Relaxed structures from a DFT study of the reaction O-HfCl3* + H2O → O-HfCl2(OH)* + HCl (co-reactant's ligand exchange; following O-H* + HfCl4 → O-HfCl3* + HCl; the grafted Hf is bonded to one O and one OH of the surface) on amorphous InGaZnO4 with 6.9 OH per nm²

They can include metastable forms and reference structures, such as a clean host or a free molecule. Learned potentials proposed many of the starting structures, and made any amorphous part.

A slab (Cl2Ga12H14HfIn12O56Zn12), relaxed in r2SCAN+rVV10 with the first 49 atoms held:
109
Lattice="10.829 0 0 0.3179 10.7511 0 0 0 30" pbc="T T F"
H 6.159 1.301 6.038
H 9.985 6.903 6
O 6.706 1.677 6.732
H 1.831 8.44 6.737
O 10.09 6.826 6.95
O 8.868 9.608 7.05
H 6.772 5.285 7.134
O 2.513 8.651 7.381
H 3.297 10.146 7.561
Zn 3.717 7.121 7.902
Zn 6.086 3.032 8.03
O 6.423 4.947 7.963
O 2.601 5.678 8.016
In 7.698 0.346 8.124
Zn 0.766 6.134 8.088
Ga 9.493 8.29 8.071
O 3.888 10.652 8.162
O 5.386 7.717 8.442
O 4.489 2.702 9.114
O 0.259 7.92 9.051
O 1.716 3.176 9.243
Zn 1.709 9.127 9.236
Ga 4.83 9.322 9.173
O 7.258 2.042 9.269
In 2.622 1.39 9.402
H 9.552 5.044 9.396
O 10.501 5.272 9.447
O 6.345 10.305 9.376
O 8.415 7.617 9.45
In 3.377 4.463 9.578
In 6.727 6.307 9.645
O 9.246 10.389 9.787
O 0.994 0.127 9.881
O 3.435 8.629 10.243
In 5.629 1.426 10.6
O 8.09 4.944 10.619
O 4.987 5.459 10.582
Ga 10.218 0.599 10.681
O 9.913 2.411 10.734
Zn 8.079 2.971 10.749
In 10.23 7.105 10.838
In 7.68 9.351 10.783
In 0.573 3.853 10.89
O 3.678 0.929 11.12
O 2.184 5.177 11.183
Zn 4.381 7.154 11.381
O 6.287 7.765 11.385
O 6.467 2.804 11.964
Zn 2.419 8.977 11.968
O 0.549 8.533 11.854
O 6.556 0.068 11.981
O 10.428 5.542 12.196
O 1.533 2.358 12.269
Zn 5.693 4.579 12.276
Ga 8.703 4.997 12.427
O 9.998 0.359 12.538
O 8.74 8.303 12.458
Ga 2.919 1.222 12.834
O 3.294 7.359 12.894
Ga 7.077 7.541 13.069
Ga 10.24 9.34 13.062
O 8.938 3.337 13.181
O 7.197 5.719 13.21
In 2.273 5.443 13.27
O 2.984 10.174 13.317
In 6.512 1.254 13.62
In 10.766 2.208 13.636
O 4.244 4.658 13.601
O 4.398 1.697 13.893
O 5.996 8.411 14.241
Zn 4.096 8.595 14.194
O 0.999 4.052 14.587
Ga 4.737 3.318 14.722
O 1.201 6.66 14.67
O 10.696 9.531 14.82
O 1.451 1.302 14.854
O 6.565 2.992 14.93
Zn 1.77 10.175 14.943
Ga 8.329 3.475 14.959
O 7.662 10.721 15.04
H 1.746 7.337 15.133
O 9.456 2.086 15.418
O 9.154 5.016 15.49
O 2.779 8.659 15.631
Zn 9.124 0.23 15.696
Ga 0.254 5.426 15.746
Ga 6.857 9.2 15.694
O 8.259 8.079 16.027
In 1.727 2.729 16.325
O 3.809 3.343 16.321
Zn 10.253 8.512 16.489
H 3.118 8.734 16.535
Ga 8.514 6.353 16.643
H 3.874 4.171 16.812
O 5.465 9.441 16.831
H 10.124 2.229 16.909
O 10.33 6.696 16.987
O 1.389 4.692 17.118
O 10.23 10.265 17.349
O 7.173 5.581 17.537
O 10.851 2.177 17.584
H 3.082 0.633 17.739
O 2.256 1.126 17.745
H 5.72 9.61 17.741
H 1.008 4.813 17.994
H 6.674 6.195 18.082
Hf 0.434 0.361 18.448
Cl 2.034 9.047 18.71
Cl 10.52 0.751 20.635

A slab (Cl2Ga12H14HfIn12O56Zn12), relaxed in r2SCAN+rVV10 with the first 49 atoms held:
109
Lattice="10.829 0 0 0.3179 10.7511 0 0 0 30" pbc="T T F"
H 6.159 1.301 6.038
H 9.985 6.903 6
O 6.706 1.677 6.732
H 1.832 8.44 6.737
O 10.09 6.826 6.95
O 8.868 9.608 7.05
H 6.772 5.285 7.134
O 2.513 8.651 7.381
H 3.297 10.146 7.561
Zn 3.717 7.121 7.902
Zn 6.086 3.032 8.03
O 6.423 4.947 7.963
O 2.601 5.678 8.016
In 7.698 0.346 8.124
Zn 0.766 6.134 8.088
Ga 9.493 8.29 8.071
O 3.888 10.652 8.162
O 5.386 7.717 8.442
O 4.489 2.702 9.114
O 0.259 7.92 9.051
O 1.716 3.176 9.243
Zn 1.709 9.127 9.236
Ga 4.83 9.322 9.173
O 7.258 2.042 9.269
In 2.622 1.39 9.402
H 9.552 5.044 9.396
O 10.501 5.272 9.447
O 8.415 7.617 9.45
O 6.345 10.305 9.376
In 3.377 4.463 9.578
In 6.727 6.307 9.645
O 9.246 10.39 9.787
O 0.994 0.127 9.881
O 3.435 8.628 10.243
In 5.629 1.426 10.6
O 8.09 4.944 10.619
O 4.987 5.459 10.582
Ga 10.218 0.599 10.681
O 9.913 2.411 10.734
Zn 8.079 2.971 10.749
In 10.23 7.105 10.838
In 7.68 9.351 10.783
In 0.573 3.853 10.89
O 3.678 0.929 11.12
O 2.184 5.177 11.183
Zn 4.381 7.154 11.381
O 6.286 7.765 11.385
O 6.467 2.804 11.964
Zn 2.419 8.978 11.968
O 0.55 8.532 11.853
O 6.556 0.068 11.981
O 10.429 5.543 12.196
O 1.534 2.359 12.271
Zn 5.693 4.579 12.276
Ga 8.704 4.997 12.426
O 9.999 0.36 12.539
O 8.74 8.304 12.457
Ga 2.92 1.223 12.832
O 3.292 7.359 12.893
Ga 7.079 7.541 13.07
Ga 10.242 9.34 13.061
O 8.938 3.337 13.178
O 7.197 5.719 13.211
In 2.27 5.443 13.27
O 2.981 10.176 13.318
In 6.509 1.255 13.62
In 10.767 2.209 13.638
O 4.243 4.658 13.6
O 4.396 1.698 13.893
O 5.992 8.414 14.234
Zn 4.093 8.597 14.191
O 0.999 4.053 14.589
Ga 4.735 3.32 14.722
O 1.201 6.662 14.674
O 10.698 9.533 14.819
O 1.449 1.304 14.862
O 6.563 2.994 14.928
Zn 1.77 10.177 14.946
Ga 8.326 3.475 14.955
O 7.652 10.728 15.049
H 1.749 7.336 15.138
O 9.451 2.084 15.414
O 9.155 5.011 15.49
O 2.783 8.663 15.634
Zn 9.12 0.228 15.69
Ga 0.252 5.426 15.748
Ga 6.859 9.194 15.687
O 8.27 8.072 15.981
In 1.725 2.731 16.332
O 3.808 3.341 16.322
Zn 10.254 8.509 16.484
H 3.125 8.737 16.537
Ga 8.508 6.356 16.628
H 3.881 4.164 16.819
H 10.116 2.23 16.897
O 5.484 9.389 16.851
O 10.322 6.694 16.988
O 1.39 4.695 17.12
O 10.218 10.262 17.346
O 7.151 5.602 17.513
O 10.838 2.179 17.579
H 5.749 9.681 17.727
H 3.069 0.645 17.774
O 2.244 1.139 17.766
H 1.013 4.821 17.997
H 6.634 6.23 18.025
Hf 0.415 0.366 18.449
Cl 2.021 9.056 18.712
Cl 10.486 0.754 20.631

A slab (Cl2Ga12H14HfIn12O56Zn12), relaxed in r2SCAN+rVV10 with the first 49 atoms held:
109
Lattice="10.829 0 0 0.3179 10.7511 0 0 0 30" pbc="T T F"
H 6.159 1.301 6.038
H 9.985 6.903 6
O 6.706 1.677 6.732
H 1.832 8.44 6.737
O 10.09 6.826 6.95
O 8.868 9.608 7.05
H 6.772 5.285 7.134
O 2.513 8.651 7.381
H 3.297 10.146 7.561
Zn 3.717 7.121 7.902
Zn 6.086 3.032 8.03
O 6.423 4.947 7.963
O 2.601 5.678 8.016
In 7.698 0.346 8.124
Zn 0.766 6.134 8.088
Ga 9.493 8.29 8.071
O 3.888 10.652 8.162
O 5.386 7.717 8.442
O 4.489 2.702 9.114
O 0.259 7.92 9.051
O 1.716 3.176 9.243
Zn 1.709 9.127 9.236
Ga 4.83 9.322 9.173
O 7.258 2.042 9.269
In 2.622 1.39 9.402
H 9.552 5.044 9.396
O 10.501 5.272 9.447
O 8.415 7.617 9.45
O 6.345 10.305 9.376
In 3.377 4.463 9.578
In 6.727 6.307 9.645
O 9.246 10.39 9.787
O 0.994 0.127 9.881
O 3.435 8.628 10.243
In 5.629 1.426 10.6
O 8.09 4.944 10.619
O 4.987 5.459 10.582
Ga 10.218 0.599 10.681
O 9.913 2.411 10.734
Zn 8.079 2.971 10.749
In 10.23 7.105 10.838
In 7.68 9.351 10.783
In 0.573 3.853 10.89
O 3.678 0.929 11.12
O 2.184 5.177 11.183
Zn 4.381 7.154 11.381
O 6.286 7.765 11.385
O 6.467 2.804 11.964
Zn 2.419 8.978 11.968
O 0.573 8.505 11.833
O 6.592 0.097 11.958
O 10.397 5.5 12.193
O 1.534 2.355 12.264
Zn 5.678 4.588 12.297
O 8.761 8.284 12.448
Ga 8.693 4.915 12.525
O 10.008 0.335 12.554
Ga 2.941 1.235 12.835
O 3.298 7.365 12.89
Ga 10.277 9.291 13.043
Ga 7.085 7.528 13.062
O 7.161 5.707 13.184
In 2.297 5.466 13.26
O 2.967 10.189 13.311
O 8.907 3.257 13.364
In 6.57 1.365 13.564
In 10.762 2.211 13.606
O 4.23 4.637 13.65
O 4.434 1.715 13.859
O 5.975 8.402 14.203
Zn 4.084 8.624 14.169
O 0.98 4.134 14.529
O 1.256 6.737 14.662
O 1.496 1.345 14.844
Ga 4.766 3.305 14.765
O 10.778 9.477 14.797
O 7.666 10.744 14.871
O 6.593 3.037 14.964
Zn 1.81 10.208 14.98
O 9.153 5.227 15.218
H 1.794 7.37 15.178
Zn 9.167 0.132 15.314
Ga 8.39 3.487 15.282
O 9.616 2.014 15.59
Ga 6.804 9.301 15.61
Ga 0.177 5.58 15.66
O 2.888 8.769 15.726
O 8.217 8.187 15.905
In 1.648 2.898 16.175
O 3.767 3.243 16.352
H 3.51 8.997 16.44
Ga 8.471 6.463 16.468
Zn 10.106 8.683 16.625
O 5.413 9.5 16.75
O 10.254 6.831 16.947
H 4.272 2.857 17.079
O 1.157 4.753 17.072
O 8.539 3.461 17.25
O 9.939 10.469 17.234
O 7.127 5.703 17.395
H 5.658 10.147 17.425
H 7.872 3.998 17.711
Hf 9.324 1.571 17.788
O 0.621 1.969 17.764
H 6.525 6.343 17.784
H 0.745 4.874 17.933
Cl 6.915 1.042 18.131
H 0.926 2.121 18.666
Cl 9.701 1.884 20.133

A slab (Cl3Ga12H15HfIn12O56Zn12), relaxed in r2SCAN+rVV10 with the first 49 atoms held:
111
Lattice="10.829 0 0 0.3179 10.7511 0 0 0 27.5" pbc="T T F"
H 6.159 1.301 6.038
H 9.985 6.903 6
O 6.706 1.677 6.732
H 1.831 8.44 6.737
O 10.09 6.826 6.95
O 8.868 9.608 7.05
H 6.772 5.285 7.134
O 2.513 8.651 7.381
H 3.297 10.146 7.561
Zn 3.717 7.121 7.902
Zn 6.086 3.032 8.03
O 6.423 4.947 7.963
O 2.601 5.678 8.016
In 7.698 0.346 8.124
Zn 0.766 6.134 8.088
Ga 9.493 8.29 8.071
O 3.888 10.652 8.162
O 5.386 7.717 8.442
O 4.489 2.702 9.114
O 0.259 7.92 9.051
O 1.716 3.176 9.243
Zn 1.709 9.127 9.236
Ga 4.83 9.322 9.173
O 7.258 2.042 9.269
In 2.622 1.39 9.402
H 9.552 5.044 9.396
O 10.501 5.272 9.447
O 6.345 10.305 9.376
O 8.415 7.617 9.45
In 3.377 4.463 9.578
In 6.727 6.307 9.645
O 9.246 10.389 9.787
O 0.994 0.127 9.881
O 3.435 8.629 10.243
In 5.629 1.426 10.6
O 8.09 4.944 10.619
O 4.987 5.459 10.582
Ga 10.218 0.599 10.681
O 9.913 2.411 10.734
Zn 8.079 2.971 10.749
In 10.23 7.105 10.838
In 7.68 9.351 10.783
In 0.573 3.853 10.89
O 3.678 0.929 11.12
O 2.184 5.177 11.183
Zn 4.381 7.154 11.381
O 6.287 7.765 11.385
O 6.467 2.804 11.964
Zn 2.419 8.977 11.968
O 0.567 8.508 11.878
O 6.606 0.107 11.969
O 10.42 5.535 12.207
O 1.524 2.391 12.329
Zn 5.687 4.593 12.271
Ga 8.682 5.007 12.418
O 8.778 8.317 12.374
O 10.033 0.349 12.559
Ga 2.913 1.241 12.792
O 3.242 7.348 12.873
Ga 10.251 9.316 13.074
O 8.927 3.34 13.177
O 7.162 5.713 13.189
Ga 7.131 7.575 13.174
In 2.233 5.45 13.263
O 2.856 10.236 13.318
In 6.438 1.275 13.601
O 4.194 4.644 13.553
In 10.747 2.209 13.669
O 4.346 1.699 13.892
O 5.816 8.676 13.968
Zn 3.97 8.616 14.152
O 0.928 4.09 14.62
Ga 4.659 3.337 14.718
O 1.166 6.676 14.672
O 6.492 3.008 14.936
Ga 8.258 3.449 14.921
O 10.665 9.561 14.87
O 1.347 1.364 15.04
O 7.999 7.841 15.01
Zn 1.735 10.259 14.958
O 7.192 0.056 15.13
H 1.72 7.339 15.136
O 9.381 2.068 15.42
O 9.059 4.962 15.538
Ga 6.775 9.18 15.456
Zn 9.025 0.199 15.625
O 2.73 8.715 15.647
Ga 10.954 5.482 15.713
Ga 8.353 6.526 16.246
O 3.712 3.449 16.273
In 1.681 2.893 16.373
H 3.106 8.757 16.535
H 10.07 2.203 16.749
Zn 10.639 8.625 16.667
O 10.097 6.865 16.784
H 4.227 3.835 17.049
O 5.851 8.872 16.984
O 1.126 4.787 17.181
O 6.96 6.275 17.365
H 6.469 7.114 17.449
O 9.947 10.337 17.384
O 10.733 2.183 17.533
H 5.872 9.596 17.617
H 5.877 5.105 17.835
H 0.686 4.856 18.034
O 5.171 4.469 18.127
Cl 2.547 1.159 18.251
Hf 0.12 0.445 18.484
Cl 1.475 8.884 18.483
H 5.585 3.876 18.758
Cl 10.071 0.774 20.613

A slab (Cl3Ga12H15HfIn12O56Zn12), relaxed in r2SCAN+rVV10 with the first 49 atoms held:
111
Lattice="10.829 0 0 0.3179 10.7511 0 0 0 27.5" pbc="T T F"
H 6.159 1.301 6.038
H 9.985 6.903 6
O 6.706 1.677 6.732
H 1.831 8.44 6.737
O 10.09 6.826 6.95
O 8.868 9.608 7.05
H 6.772 5.285 7.134
O 2.513 8.651 7.381
H 3.297 10.146 7.561
Zn 3.717 7.121 7.902
Zn 6.086 3.032 8.03
O 6.423 4.947 7.963
O 2.601 5.678 8.016
In 7.698 0.346 8.124
Zn 0.766 6.134 8.088
Ga 9.493 8.29 8.071
O 3.888 10.652 8.162
O 5.386 7.717 8.442
O 4.489 2.702 9.114
O 0.259 7.92 9.051
O 1.716 3.176 9.243
Zn 1.709 9.127 9.236
Ga 4.83 9.322 9.173
O 7.258 2.042 9.269
In 2.622 1.39 9.402
H 9.552 5.044 9.396
O 10.501 5.272 9.447
O 6.345 10.305 9.376
O 8.415 7.617 9.45
In 3.377 4.463 9.578
In 6.727 6.307 9.645
O 9.246 10.389 9.787
O 0.994 0.127 9.881
O 3.435 8.629 10.243
In 5.629 1.426 10.6
O 8.09 4.944 10.619
O 4.987 5.459 10.582
Ga 10.218 0.599 10.681
O 9.913 2.411 10.734
Zn 8.079 2.971 10.749
In 10.23 7.105 10.838
In 7.68 9.351 10.783
In 0.573 3.853 10.89
O 3.678 0.929 11.12
O 2.184 5.177 11.183
Zn 4.381 7.154 11.381
O 6.287 7.765 11.385
O 6.467 2.804 11.964
Zn 2.419 8.977 11.968
O 0.555 8.526 11.862
O 6.561 0.073 11.989
O 10.43 5.507 12.181
O 1.505 2.34 12.283
Zn 5.721 4.593 12.258
O 8.751 8.308 12.426
O 9.98 0.368 12.541
Ga 8.72 4.956 12.516
Ga 2.913 1.233 12.807
O 3.298 7.375 12.893
Ga 10.232 9.348 13.042
Ga 7.11 7.537 13.088
O 8.851 3.255 13.243
In 2.3 5.45 13.249
O 7.17 5.714 13.198
O 2.951 10.194 13.321
In 6.557 1.308 13.591
In 10.714 2.255 13.644
O 4.26 4.673 13.579
O 4.367 1.68 13.899
O 5.97 8.495 14.174
Zn 4.089 8.645 14.15
O 1.097 4.058 14.552
Ga 4.716 3.312 14.685
O 1.257 6.706 14.666
O 10.684 9.574 14.806
O 1.327 1.297 14.906
O 6.527 2.972 14.905
Zn 1.765 10.182 14.937
O 9.314 5.185 15.025
O 7.354 0.029 15.072
Ga 8.283 3.588 15.126
H 1.823 7.355 15.142
O 8.282 7.874 15.473
O 9.465 2.209 15.568
Ga 0.264 5.447 15.639
O 2.819 8.702 15.645
Ga 6.988 9.171 15.56
Zn 9.15 0.33 15.682
In 1.729 2.74 16.294
O 3.772 3.488 16.29
Zn 10.216 8.431 16.313
Ga 8.507 6.282 16.41
H 3.651 4.409 16.556
H 3.061 8.734 16.58
O 7.688 4.626 16.763
H 10.21 2.166 16.965
O 10.261 6.658 16.95
O 1.29 4.667 17.087
O 6.118 8.985 17.16
H 6.912 4.486 17.31
O 10.076 10.162 17.323
O 0.134 1.996 17.618
H 5.815 9.788 17.593
Cl 2.746 0.817 17.84
H 6.981 7.863 17.897
H 0.896 4.825 17.951
O 7.555 7.057 18.109
Hf 0.311 0.139 18.433
Cl 1.681 8.704 18.673
H 8.211 7.33 18.76
Cl 10.261 0.492 20.566

A slab (Cl3Ga12H15HfIn12O56Zn12), relaxed in r2SCAN+rVV10 with the first 49 atoms held:
111
Lattice="10.829 0 0 0.3179 10.7511 0 0 0 27.5" pbc="T T F"
H 6.159 1.301 6.038
H 9.985 6.903 6
O 6.706 1.677 6.732
H 1.831 8.44 6.737
O 10.09 6.826 6.95
O 8.868 9.608 7.05
H 6.772 5.285 7.134
O 2.513 8.651 7.381
H 3.297 10.146 7.561
Zn 3.717 7.121 7.902
Zn 6.086 3.032 8.03
O 6.423 4.947 7.963
O 2.601 5.678 8.016
In 7.698 0.346 8.124
Zn 0.766 6.134 8.088
Ga 9.493 8.29 8.071
O 3.888 10.652 8.162
O 5.386 7.717 8.442
O 4.489 2.702 9.114
O 0.259 7.92 9.051
O 1.716 3.176 9.243
Zn 1.709 9.127 9.236
Ga 4.83 9.322 9.173
O 7.258 2.042 9.269
In 2.622 1.39 9.402
H 9.552 5.044 9.396
O 10.501 5.272 9.447
O 6.345 10.305 9.376
O 8.415 7.617 9.45
In 3.377 4.463 9.578
In 6.727 6.307 9.645
O 9.246 10.389 9.787
O 0.994 0.127 9.881
O 3.435 8.629 10.243
In 5.629 1.426 10.6
O 8.09 4.944 10.619
O 4.987 5.459 10.582
Ga 10.218 0.599 10.681
O 9.913 2.411 10.734
Zn 8.079 2.971 10.749
In 10.23 7.105 10.838
In 7.68 9.351 10.783
In 0.573 3.853 10.89
O 3.678 0.929 11.12
O 2.184 5.177 11.183
Zn 4.381 7.154 11.381
O 6.287 7.765 11.385
O 6.467 2.804 11.964
Zn 2.419 8.977 11.968
O 0.554 8.526 11.863
O 6.561 0.073 11.989
O 10.429 5.507 12.18
O 1.505 2.34 12.281
Zn 5.721 4.593 12.257
O 8.75 8.308 12.427
O 9.98 0.368 12.541
Ga 8.719 4.956 12.515
Ga 2.913 1.234 12.807
O 3.298 7.376 12.893
Ga 10.231 9.348 13.043
Ga 7.109 7.537 13.087
O 8.852 3.256 13.244
In 2.3 5.45 13.249
O 7.171 5.714 13.199
O 2.952 10.193 13.32
In 6.556 1.307 13.592
In 10.714 2.254 13.642
O 4.26 4.673 13.578
O 4.367 1.681 13.899
O 5.971 8.493 14.176
Zn 4.09 8.645 14.151
O 1.097 4.058 14.551
Ga 4.718 3.313 14.685
O 1.257 6.706 14.664
O 10.683 9.576 14.807
O 1.329 1.298 14.901
O 6.529 2.971 14.904
Zn 1.765 10.182 14.936
O 9.315 5.184 15.028
O 7.352 0.028 15.075
Ga 8.284 3.587 15.127
H 1.822 7.356 15.138
O 8.284 7.875 15.481
O 9.465 2.208 15.569
Ga 0.265 5.448 15.64
O 2.818 8.702 15.643
Ga 6.987 9.169 15.563
Zn 9.147 0.33 15.686
In 1.734 2.741 16.289
O 3.775 3.49 16.29
Zn 10.215 8.432 16.315
Ga 8.509 6.281 16.414
H 3.654 4.411 16.555
H 3.056 8.73 16.579
O 7.685 4.628 16.762
H 10.215 2.166 16.962
O 10.264 6.658 16.953
O 1.294 4.668 17.085
O 6.115 8.977 17.161
H 6.912 4.487 17.313
O 10.078 10.163 17.326
O 0.14 1.997 17.614
H 5.798 9.776 17.592
Cl 2.752 0.815 17.831
H 6.979 7.855 17.902
H 0.905 4.829 17.951
O 7.558 7.053 18.116
Hf 0.318 0.141 18.431
Cl 1.688 8.705 18.669
H 8.217 7.335 18.76
Cl 10.279 0.499 20.567

A slab (Cl3Ga12H15HfIn12O56Zn12), relaxed in r2SCAN+rVV10 with the first 49 atoms held:
111
Lattice="10.829 0 0 0.3179 10.7511 0 0 0 27.5" pbc="T T F"
H 6.159 1.301 6.038
H 9.985 6.903 6
O 6.706 1.677 6.732
H 1.831 8.44 6.737
O 10.09 6.826 6.95
O 8.868 9.608 7.05
H 6.772 5.285 7.134
O 2.513 8.651 7.381
H 3.297 10.146 7.561
Zn 3.717 7.121 7.902
Zn 6.086 3.032 8.03
O 6.423 4.947 7.963
O 2.601 5.678 8.016
In 7.698 0.346 8.124
Zn 0.766 6.134 8.088
Ga 9.493 8.29 8.071
O 3.888 10.652 8.162
O 5.386 7.717 8.442
O 4.489 2.702 9.114
O 0.259 7.92 9.051
O 1.716 3.176 9.243
Zn 1.709 9.127 9.236
Ga 4.83 9.322 9.173
O 7.258 2.042 9.269
In 2.622 1.39 9.402
H 9.552 5.044 9.396
O 10.501 5.272 9.447
O 6.345 10.305 9.376
O 8.415 7.617 9.45
In 3.377 4.463 9.578
In 6.727 6.307 9.645
O 9.246 10.389 9.787
O 0.994 0.127 9.881
O 3.435 8.629 10.243
In 5.629 1.426 10.6
O 8.09 4.944 10.619
O 4.987 5.459 10.582
Ga 10.218 0.599 10.681
O 9.913 2.411 10.734
Zn 8.079 2.971 10.749
In 10.23 7.105 10.838
In 7.68 9.351 10.783
In 0.573 3.853 10.89
O 3.678 0.929 11.12
O 2.184 5.177 11.183
Zn 4.381 7.154 11.381
O 6.287 7.765 11.385
O 6.467 2.804 11.964
Zn 2.419 8.977 11.968
O 6.736 0.182 11.924
O 0.582 8.498 11.877
O 10.422 5.528 12.198
O 1.523 2.385 12.279
Zn 5.713 4.593 12.262
Ga 8.679 5.017 12.411
O 8.791 8.283 12.368
O 10.053 0.347 12.538
Ga 2.89 1.243 12.814
O 3.326 7.418 12.956
Ga 10.232 9.315 13.036
O 8.925 3.36 13.192
In 2.287 5.49 13.239
O 7.163 5.716 13.182
Ga 7.137 7.585 13.186
O 2.88 10.206 13.352
In 6.435 1.214 13.62
In 10.724 2.207 13.607
O 4.217 4.657 13.573
O 5.983 8.895 13.769
O 4.344 1.684 13.907
Zn 4.123 8.804 14.124
O 0.903 4.045 14.61
O 1.178 6.613 14.621
Ga 4.686 3.322 14.698
O 10.56 9.553 14.82
O 1.426 1.358 14.864
O 6.5 2.992 14.941
Ga 8.269 3.426 14.936
Zn 1.636 10.252 14.901
H 1.624 7.358 15.079
O 7.771 7.732 15.104
O 7.135 0.071 15.213
O 9.386 2.011 15.386
Ga 6.644 9.2 15.526
Zn 8.99 0.136 15.604
O 9.057 4.918 15.638
Ga 10.985 5.435 15.699
O 1.955 8.722 16.045
O 4.799 9.141 16.028
In 1.643 2.802 16.298
O 3.712 3.434 16.286
Ga 8.442 6.545 16.294
H 4.524 9.845 16.629
H 10.075 2.13 16.691
H 3.754 4.297 16.717
O 10.206 6.86 16.742
Zn 10.892 8.591 16.687
H 2.659 8.715 16.702
O 1.234 4.738 17.146
O 9.941 10.23 17.392
O 10.761 2.099 17.464
O 7.189 9.191 17.513
O 7.279 6.598 17.707
H 8.078 9.558 17.68
H 7.192 8.234 17.817
Cl 2.498 0.897 18.025
H 0.832 4.831 18.016
Hf 0.039 0.393 18.54
H 7.577 6.115 18.482
Cl 1.232 8.923 19.163
Cl 9.813 1.061 20.508

A slab (Cl3Ga12H15HfIn12O56Zn12), relaxed in r2SCAN+rVV10 with the first 49 atoms held:
111
Lattice="10.829 0 0 0.3179 10.7511 0 0 0 27.5" pbc="T T F"
H 6.159 1.301 6.038
H 9.985 6.903 6
O 6.706 1.677 6.732
H 1.832 8.44 6.737
O 10.09 6.826 6.95
O 8.868 9.608 7.05
H 6.772 5.285 7.134
O 2.513 8.651 7.381
H 3.297 10.146 7.561
Zn 3.717 7.121 7.902
Zn 6.086 3.032 8.03
O 6.423 4.947 7.963
O 2.601 5.678 8.016
In 7.698 0.346 8.124
Zn 0.766 6.134 8.088
Ga 9.493 8.29 8.071
O 3.888 10.652 8.162
O 5.386 7.717 8.442
O 4.489 2.702 9.114
O 0.259 7.92 9.051
O 1.716 3.176 9.243
Zn 1.709 9.127 9.236
Ga 4.83 9.322 9.173
O 7.258 2.042 9.269
In 2.622 1.39 9.402
H 9.552 5.044 9.396
O 10.501 5.272 9.447
O 8.415 7.617 9.45
O 6.345 10.305 9.376
In 3.377 4.463 9.578
In 6.727 6.307 9.645
O 9.246 10.39 9.787
O 0.994 0.127 9.881
O 3.435 8.628 10.243
In 5.629 1.426 10.6
O 8.09 4.944 10.619
O 4.987 5.459 10.582
Ga 10.218 0.599 10.681
O 9.913 2.411 10.734
Zn 8.079 2.971 10.749
In 10.23 7.105 10.838
In 7.68 9.351 10.783
In 0.573 3.853 10.89
O 3.678 0.929 11.12
O 2.184 5.177 11.183
Zn 4.381 7.154 11.381
O 6.286 7.765 11.385
O 6.467 2.804 11.964
Zn 2.419 8.978 11.968
O 0.556 8.529 11.844
O 6.562 0.071 11.982
O 10.429 5.543 12.201
O 1.53 2.359 12.255
Zn 5.693 4.579 12.275
Ga 8.704 4.993 12.425
O 8.751 8.303 12.447
O 9.988 0.358 12.534
Ga 2.908 1.219 12.839
O 3.284 7.354 12.89
Ga 7.091 7.536 13.07
Ga 10.256 9.338 13.052
O 8.934 3.332 13.181
O 7.201 5.714 13.212
In 2.268 5.446 13.271
O 2.981 10.169 13.324
In 6.492 1.25 13.622
In 10.757 2.202 13.613
O 4.242 4.66 13.598
O 4.388 1.701 13.898
O 5.982 8.42 14.199
Zn 4.082 8.591 14.19
O 0.987 4.055 14.585
Ga 4.732 3.324 14.724
O 1.223 6.658 14.709
O 1.466 1.316 14.809
O 10.729 9.547 14.802
O 6.558 2.987 14.934
Ga 8.326 3.453 14.959
Zn 1.809 10.191 15.002
O 7.621 10.745 15.085
H 1.78 7.307 15.191
O 9.468 2.073 15.415
O 9.148 4.98 15.52
Zn 9.117 0.218 15.667
O 2.817 8.668 15.692
Ga 6.859 9.173 15.659
Ga 0.242 5.417 15.758
O 8.286 8.038 15.824
In 1.713 2.72 16.293
O 3.78 3.373 16.312
Zn 10.247 8.485 16.408
H 3.324 8.83 16.501
Ga 8.488 6.364 16.596
H 3.82 4.216 16.781
H 10.159 2.218 16.889
O 5.513 9.202 16.868
O 10.304 6.694 16.979
O 1.372 4.67 17.128
O 10.214 10.217 17.307
H 5.487 9.982 17.43
O 7.088 5.729 17.504
O 10.879 2.161 17.579
Cl 2.54 0.656 17.746
H 6.56 6.437 17.886
H 0.982 4.761 18.004
Hf 0.056 0.402 18.663
Cl 1.306 9.185 19.702
Cl 9.087 0.942 20.127
O 1.197 1.632 20.332
H 2.04 1.235 20.58
H 0.644 1.658 21.124
